{"formula": "zirconium bismuth nitride (Zr3BiN)", "sg": "Cmcm", "xc": "Meep, on r2SCAN", "polarization extinction ratio (PER) of the wire grid at 365 nm [dB]": 29.2, "wire-grid polarizer transmittance at 365 nm [%]": 65}